Calculated properties

* calcium gallate (space group No. 33): r2SCAN+rVV10 static dielectric constant 11.8 [measured: CaGa2O4 (phase not stated): static permittivity 10.6 (ceramic, microwave frequency, sintered at 1275 C)]